First-principles data

Within r2SCAN, LaAg6Zn2 [P4/mmm, no. 123] (remark: metallic, and in good metals electrons carry most of the heat) is found to have a Pugh's ratio B/G of 3.25, a v_l of 3.68 km/s, a sound velocity v_T (shear mode) of 1.72 km/s, a Debye sound velocity v_D of 1.93 km/s, a Debye temperature of 215 K and a minimum phonon thermal conductivity of 0.55 W/(m·K).

Within HSE06, TiMnRhGe [F-43m, no. 216] is found to have a computed energy band gap of 1.02 eV.

Within r2SCAN, Sr3RuO6 [P21/c] is found to have a nearest-neighbour Ru–O distance of 1.91 Å and a nearest-neighbour Sr–O distance of 2.40 Å.

BaHf4(PO4)6 [R-3, no. 148] was studied in r²SCAN shifted to the HSE06 gap, where its photon energy hν at the 1 per micron onset of direct absorption equals 7.12 eV, its computed blueshift of the absorption onset from the bandgap equals 0.11 eV, its photon energy hν at the 10 per micron onset of direct absorption equals 7.33 eV, its α_dir(589 nm) equals 0.00 per μm and its maximum theoretical PV efficiency for a 0.5-micrometer-thick absorber (direct absorption only) equals 0.0 %.